DFT results

Calculations on Cu₂Na₂SeTe [P4mm] with r2SCAN+rVV10 yield a calculated band gap of 0.76 eV.
With HSE06@PBE, we obtain for ZnBeSeTe [P3m1] a calculated band gap of 2.09 eV.